- tetragonal Bi2CaHg2Na2Sr in I-42d, No. 122, temperature: 300, bands: hse06, carriers: holes, doping: 19: strained cells' levels (r2SCAN, without spin-orbit coupling) DP constant for holes 1.5 eV
- CuAu2VTe4 in P-42m, temperature: 600, bands: hse06, carriers: holes, doping: 19: strained cells' levels (r2SCAN, without spin-orbit coupling) DP constant for holes 1.2 eV
- CuAu2TaTe4 in P-42m, temperature: 600, bands: hse06, carriers: holes, doping: 19: strained cells' levels (r2SCAN, without spin-orbit coupling) DP constant for holes 1.2 eV
- BiGaGe2Te6 in R3, temperature: 600, bands: hse06, carriers: holes, doping: 19: strained cells' levels (r2SCAN, without spin-orbit coupling) DP constant for holes 1.8 eV
- tetragonal As2Cd in I4_122, No. 98, temperature: 300, bands: hse06, carriers: holes, doping: 19: strained cells' levels (r2SCAN, without spin-orbit coupling) DP constant for holes 0.4 eV
- orthorhombic CdMg3Sb8 in C222, No. 21, temperature: 600, bands: hse06, carriers: holes, doping: 19: strained cells' levels (r2SCAN, without spin-orbit coupling) DP constant for holes 1.2 eV
- stannite-type Cu2HgSiTe4, temperature: 300, bands: hse06, carriers: holes, doping: 19: strained cells' levels (r2SCAN, without spin-orbit coupling) DP constant for holes 2.5 eV
- tetragonal AgAlAuGaTe4 in I-4, No. 82, temperature: 600, bands: hse06, carriers: holes, doping: 19: strained cells' levels (r2SCAN, without spin-orbit coupling) DP constant for holes 2.1 eV
- Bi2Ta3Te5 in I-43m, temperature: 600, bands: hse06, carriers: holes, doping: 19: strained cells' levels (r2SCAN, without spin-orbit coupling) DP constant for holes 1.8 eV
- orthorhombic AsFeP in Pmn2_1, No. 31, temperature: 900, bands: hse06, carriers: holes, doping: 19: strained cells' levels (r2SCAN, without spin-orbit coupling) DP constant for holes 1.2 eV
- monoclinic CdTe3 in C2/c, No. 15, temperature: 600, bands: hse06, carriers: holes, doping: 19: strained cells' levels (r2SCAN, without spin-orbit coupling) DP constant for holes 2.3 eV
- rhombohedral Bi2GeTe4 in R-3m, No. 166, temperature: 600, bands: hse06, carriers: holes, doping: 19: strained cells' levels (r2SCAN, without spin-orbit coupling) DP constant for holes 4.7 eV
- tetragonal Pt5S4Se in P4_2/m, No. 84, temperature: 600, bands: hse06, carriers: holes, doping: 19: strained cells' levels (r2SCAN, without spin-orbit coupling) DP constant for holes 1.9 eV
- Hg2CdZnTe4 in I-42m, temperature: 600, bands: hse06, carriers: holes, doping: 19: strained cells' levels (r2SCAN, without spin-orbit coupling) DP constant for holes 2.7 eV
- orthorhombic Se4Sn2Zr in Pbam, No. 55: strained cells' levels (r2SCAN, without spin-orbit coupling) DP constant for holes 1.7 eV
- orthorhombic Ag2GeSe2Te in Cmc2_1, No. 36, temperature: 600, bands: hse06, carriers: holes, doping: 19: strained cells' levels (r2SCAN, without spin-orbit coupling) DP constant for holes 3.1 eV